Computed values

compound	space group	functional	remark	static dielectric constant	experiment
tetragonal zircon BiVO4	I41/amd	DFT (r2SCAN)	doubtful: two programs disagree under PBEsol	50.9	BiVO4 (monoclinic scheelite): static permittivity 68 (ceramic, at microwave frequency)